DFT results

Compound & System & Theory & Metastable E(+/0) - E$_{VBM}$ [eV] & Metastable E(0/−) - E$_{VBM}$ [eV] \\
\hline
monoclinic hafnium oxide & Si–H complex ($\mathrm{Si_{Hf}}$–$\mathrm{H_{i}}$) & DFT (r2SCAN) & 3.65 & 1.65 \\